Simulation summary

When an O atom (bonded to 3 In and 1 Ga at 1.92 to 2.39 Å) in amorphous InGaZnO4 (cooled at 270 K/ps) (defect-free, quenched sample 1) is calculated with r²SCAN (remark: such values missed their lab check; a learned potential made the glass), the C_Q(¹⁷O) is 1.88 MHz and the EFG tensor asymmetry is 0.71.